DFT results

Calculations on an Al atom (bonded to 5 O at 1.93 to 2.13 Å and 1 C at 1.94 Å; bonded to the added C; 4.0 Å into the amorphous Al2O3 from the electrode's outer plane) at C on O's site (2.1 Å into the amorphous Al2O3 from the electrode's outer plane) in a stack of amorphous Al2O3 between TaN(001) electrodes with 4.8 more O per nm² with PBEsol ΔSCF on r²SCAN geometries (remark: atoms' shifts narrowly missed their lab check; one small model of the interface; the stack has a lower, rebuilt form; the oxide's binding energies are probably too high) yield an Al 2p core-electron binding energy (CEBE) from the Fermi level, with one-line calibration to experiment of 74.53 eV.
Calculations on an Al atom (bonded to 7 Ti at 2.72 to 2.90 Å, 1 Al at 2.74 Å and 1 Hf at 3.35 Å; bonded to the added Al; in the electrode's outer plane) at Al on Ti's site (in the electrode's outer plane) in a stack of Ti₃AlC(001)/m-HfO₂(001)/Ti₃AlC(001) stack with PBEsol ΔSCF on r²SCAN geometries (remark: atoms' shifts narrowly missed their lab check; one small model of the interface; the stack's own moments are left out) yield an Al 2p core-electron binding energy (CEBE) from the Fermi level, with one-line calibration to experiment of 72.13 eV.
Calculations on an Al atom (bonded to 6 O at 1.76 to 2.17 Å; bonded to the added O; 3.6 Å into the amorphous Al2O3 from the electrode's outer plane) at interstitial O (1.4 Å outside the electrode's outer plane) in a stack of W(110)–amorphous Al₂O₃–W(110) junction with O added at an areal density of 6.2 nm⁻² with r²SCAN ΔSCF (remark: atoms' shifts narrowly missed their lab check; one small model of the interface; the stack has a lower, rebuilt form; the oxide's binding energies are probably too high) yield an Al 2p core-electron binding energy (CEBE) from the Fermi level, with one-line calibration to experiment of 75.23 eV.